Simulation summary

Li2CdFeF6 (space group P1)
functional: r2SCAN+U
electron density-of-states effective mass: 0.36 m₀
conduction band effective density of states Nc at room temperature: 5.5e+18 cm⁻³
CB1–CB2 separation within the CBM spin channel: 4.48 eV
separation between the spin-up and spin-down conduction band minima: 0.18 eV
valence-band density-of-states effective mass: 32 m₀
300 K effective density of valence-band states NV: 4.5e+21 cm⁻³

PSe (space group C2/m)
functional: r2SCAN+rVV10
electron density-of-states effective mass: 0.44 m₀
conduction band effective density of states Nc at room temperature: 7.3e+18 cm⁻³
energy separation to the next conduction band: 0.51 eV
hole mass: 0.74 m₀
valence-band density-of-states effective mass: 1.2 m₀
300 K effective density of valence-band states NV: 3.3e+19 cm⁻³

ordered LiInSe1.5S0.5 (space group C2)
functional: r2SCAN+rVV10
electron density-of-states effective mass: 0.26 m₀
conduction band effective density of states Nc at room temperature: 3.4e+18 cm⁻³
energy separation to the next conduction band: 1.24 eV
hole mass: 0.81 m₀
valence-band density-of-states effective mass: 1.2 m₀
300 K effective density of valence-band states NV: 3.4e+19 cm⁻³

Ca3Ag2F8 (space group P2/m)
functional: DFT (r2SCAN)
electron density-of-states effective mass: 1.2 m₀
conduction band effective density of states Nc at room temperature: 3.1e+19 cm⁻³
energy separation to the next conduction band: 1.55 eV
hole mass: 16 m₀
valence-band density-of-states effective mass: 11 m₀
300 K effective density of valence-band states NV: 9.3e+20 cm⁻³

CsK2(O2)3 (space group P6/mmm)
functional: DFT (r2SCAN)
electron density-of-states effective mass: 6.6 m₀
conduction band effective density of states Nc at room temperature: 4.2e+20 cm⁻³
CB1–CB2 separation within the CBM spin channel: 0.34 eV
hole mass: 6.6 m₀
valence-band density-of-states effective mass: 5.6 m₀
300 K effective density of valence-band states NV: 3.4e+20 cm⁻³

Am3CmZr4O14 (space group R-3m)
functional: DFT (r2SCAN)
electron density-of-states effective mass: 15 m₀
conduction band effective density of states Nc at room temperature: 1.4e+21 cm⁻³
CB1–CB2 separation within the CBM spin channel: 0.00 eV
separation between the spin-up and spin-down conduction band minima: 1.01 eV
hole mass: 4.8 m₀
valence-band density-of-states effective mass: 6.7 m₀

Ba2CePaS6 (space group P21/c)
functional: r2SCAN+rVV10
electron density-of-states effective mass: 20 m₀
conduction band effective density of states Nc at room temperature: 2.2e+21 cm⁻³
CB1–CB2 separation within the CBM spin channel: 0.00 eV
separation between the spin-up and spin-down conduction band minima: 0.01 eV
valence-band density-of-states effective mass: 23 m₀
300 K effective density of valence-band states NV: 2.7e+21 cm⁻³

K3Zn2F7 (space group I4/mmm)
functional: DFT (r2SCAN)
electron density-of-states effective mass: 0.51 m₀
conduction band effective density of states Nc at room temperature: 9.2e+18 cm⁻³
energy separation to the next conduction band: 1.50 eV
hole mass: 1.6 m₀
valence-band density-of-states effective mass: 4.2 m₀
300 K effective density of valence-band states NV: 2.2e+20 cm⁻³